When a PtSSe/PtSe2 van der Waals bilayer sliding from AbC AcB to AbC BaC stacking, upper PtSSe layer with Se facing PtSe2, S facing vacuum and Pt in between (site order bottom to top, uppercase = anion, coherently strained layers) is calculated with DFT-LDA (remark: not checked against measurements), the unit-cell parameter is 3.636 Å, the Δ(V_vac,top − V_vac,bottom) is -223.7 mV, the switchable vertical polarization in 2D (half the absolute difference in areal dipole density between the two states) is 0.990 pC/m, the sliding barrier out of AbC BaC stacking is 35.59 meV per unit cell, the areal energy barrier to sliding, leaving the AbC BaC stacking configuration is 3.108 meV/Å^2 and the sliding barrier out of AbC AcB stacking is 32.46 meV per unit cell. We ran optB88-vdW//rev-vdW-DF2 on the CHNH* → CH* + NH* step on the ScSi(010) slab with Sc and Si in its terminating layer (bulk axis order c < a < b) (remark: the same calculation in rev-vdW-DF2 missed its lab check) and found that its activation energy from the adsorbed reactant is 1.12 eV. We ran LAK ΔSCF on r2SCAN geometries on an O atom (neighbours Zn at 2.09 Å (which has 4 O), In at 2.19 Å (5 O), In at 2.25 Å (5 O), In at 2.31 Å (4 O); 2.42 Å from the defect) at an O vacancy holding one H (charge -1; as H on metal; the missing O was bonded to 2 In and 2 Zn; nearest metals Zn at 1.8 Å, Zn at 1.9 Å, In at 2.1 Å, In at 2.6 Å and Zn at 3.7 Å) in amorphous InGaZnO_x (In/Ga/Zn molar ratio 3/1/1) (remark: not checked against measurements; a learned potential made the glass; it may ionize in a larger cell; metals trap two of the electrons, and in HSE06 such forms are almost never as stable as charge +1; without the cell's charged background, about 0.2 eV higher per unit of positive charge) and found that its O 1s chemical shift in binding energy, referenced to the average of all O sites in the defect-free film is -0.40 eV. We ran r2SCAN meta-GGA on an H atom (of a hydroxyl; nearest O at 0.993 and 1.73 Å; its O has Zn at 2.04 Å (which has 5 O), Zn at 2.15 Å (3 O), In at 2.51 Å (6 O)) at interstitial H (charge -1; as a hydroxyl; nearest metals Zn at 2.2 Å, Zn at 2.4 Å, Zn at 2.5 Å, In at 3.0 Å and In at 3.1 Å) in amorphous InGaZnO_x (In/Ga/Zn molar ratio 3/2/1) (remark: such values missed their lab check, which had only other elements; a learned potential made the glass; the structure isn't a minimum in HSE06; it may ionize in a larger cell; metals trap two of the electrons, and in HSE06 such forms are almost never as stable as charge +1) and found that its NQCC C_Q for ²H is 0.216 MHz and its electric field gradient asymmetry parameter is 0.08. When the yttrium–tungsten complex (YHf–WHf) in ordered Hf0.5Zr0.5O2 [Pc] (alloy with ordered site occupancies, energetically preferred defect structure taken separately for each charge) is calculated with HSE06 hybrid DFT (remark: not checked against measurements), the defect relaxation volume for q = 0 is 2.4 Å³. We ran r2SCAN+rVV10//rev-vdW-DF2 on Al(CH3CH(CH2)CH3)3 adsorbed on Al/Ni-terminated NiAl(110) precovered with 1.2 iPr-dad per nm² (1.64 nm² cell, iPr-dad: 1,4-diisopropyl-1,4-diazabutadiene) (remark: the same calculation in rev-vdW-DF2 missed its lab check on clean surfaces) and found that its adsorption energy E_ads (negative = bound) is -1.00 eV. When Rh migration by the vacancy mechanism in RuTi [Pm-3m] (on Ru's site, paired with a vacancy of Ru) is calculated with optB86b-vdW on r2SCAN geometries (remark: not checked against measurements; an upper bound; activation energies built on it missed their lab check), the barrier to long-range 3D migration is 4.05 eV and the E_saddle,max (solute hops) − E_min (solute–vacancy pair) is 3.86 eV. We ran PBEsol ΔSCF on r2SCAN+rVV10 geometries on an F atom (in a molecule with no bond to the surface; bonded to H; accepting an H bond from O, donating an H bond to O) of intact adsorbed HF on Si(100)-2×1 surface saturated with H–Si–Si–OH dimers, all oriented the same way within a row (surface concentration Γ = 0.85 nm⁻²) (remark: not checked against measurements; the surface is metastable, as it has a lower form) and found that its F 1s binding energy minus that of F bonded to H in gaseous HF is -3.47 eV.